| formula | symmetry | system | functional | remark | result |
|---|---|---|---|---|---|
| beta-Si$_3$N$_4$ | P6$_3$/m, no. 176 | P-P pair (P$_{\mathrm{Si}}$–P$_{\mathrm{Si}}$), total magnetization (μB): 1 for q = +1, 0 for q = 0, metastable minimum for q = 0 | HISS | one charge is never the lowest (negative U); such values missed their lab check | vertical emission energy for radiative capture of an electron by the defect in charge state +1 1.59 eV; E$_{abs}$ for electron photoemission to the conduction band from q = 0 (vertical) 4.63 eV; vertical emission energy for radiative capture of a hole by the defect in charge state 0 2.00 eV; vertical optical ionization energy, hole to the valence band, initial charge state +1 5.03 eV |
| hydroxylated monoclinic HfO2(-111), with 2.3 terminal OH and 2.3 bridging OH per nm² | - | reaction O-H* + VO(OiPr)3 → O-VO(OiPr)2* + iPrOH (first ligand exchange), 1.31 nm² cell | ωB97M-V//r2SCAN+rVV10 | not checked against measurements; includes a rearrangement after desorption | energy cost of desorbing the gaseous product from the surface -0.38 eV |
| vacancy-compensated Tb-doped Hf$_{0.5}$Zr$_{0.5}$O$_2$ in the antipolar Pbca structure, 6.25% Tb on cation sites, 1.56% V_O on O sites | - | stress-free, Hf$_{15}$Zr$_{15}$Tb$_2$O$_{63}$ SQS supercell, one configuration | r2SCAN+rVV10 | - | Q$_{Bader}$(Tb), mean 2.19 e; Q$_{Bader}$(Hf), mean 2.73 e; Q$_{Bader}$(Zr), mean 2.69 e; Q$_{Bader}$(O), mean -1.36 e |
| unmodified nickel (111) | - | ordered monolayer of the phosphonic acid C2H7O3P (R-PO(OH)2 → RPO3H* + ½ H2, R = ethyl), molecular coverage 4.81 nm⁻², 1 per periodic cell | optB88-vdW on rev-vdW-DF2 geometries | not checked against measurements; noisy by about 0.05 eV | Φ$_{bare}$ 5.38 eV |
| bixbyite In$_2$O$_3$ | - | Zn-vacancy pair (Zn$_{\mathrm{In}}$–V$_{\mathrm{In}}$), In sites: CN = 6 to O, d$_{avg}$ = 2.18 Å, and CN = 6 to O, d$_{avg}$ = 2.19 Å, M = 3 μB (q = +1), 2 μB (q = 0) | HISS | the same atoms are lower as another defect; the spin is unsure; the host also self-traps holes; such values missed their lab check | vertical emission energy for radiative capture of a hole by the defect in charge state 0 0.11 eV; vertical optical ionization energy, hole to the valence band, initial charge state +1 2.55 eV |
| ligand-transfer intermediate in the gas-phase reaction Rh(CH$_2$CHCH$_2$)(CO)$_2$ + SiCl(CH$_3$)$_3$ → RhCl(CO)$_2$ + Si(CH$_2$CHCH$_2$)(CH$_3$)$_3$ | - | 2S+1 = 1, sole reacting bonds present: Rh–C (reactant side), Rh–Cl (product side) | ωB97X-D3(BJ) | - | r(Si–C) for the bond made in the reaction 3.25 angstrom; Mayer bond index of the Si-C bond that the reaction creates 0.08 |
| unsupported defect-free hexagonal BL SiO$_2$ carrying a single fluorine atom | - | - | rev-vdW-DF2 on r2SCAN+rVV10 geometries | barely checked against measurements | binding energy E$_b$ at the lowest-energy site (with respect to the isolated atom, positive for binding) 1.18 eV; deepest-site binding energy relative to ½ F$_2$ (negative if favourable) 0.00 eV |
| amorphous In-Ga-Zn oxide (In:Ga:Zn = 3:2:1) | - | Zn atom (neighbours O at 1.94, 2.00 and 2.09 Å; H at 1.53 Å; nearest metal Ga at 3.02 Å; 1.53 Å from the defect) at an O vacancy holding two H (charge 0; as two H on metals; the missing O was bonded to 1 In, 1 Ga and 1 Zn; nearest metals Ga at 1.8 Å, Zn at 1.9 Å, In at 2.2 Å, Ga at 3.2 Å and Ga at 3.5 Å) | r2SCAN meta-GGA | not checked against measurements; a learned potential made the glass; with the core hole its sign may differ | initial-state Zn 1s core-level shift (CLS) from the mean Zn binding energy in the defect-free film 0.66 eV; Zn 1s binding energy shift in the initial-state approximation, relative to the same atom without the defect 0.34 eV |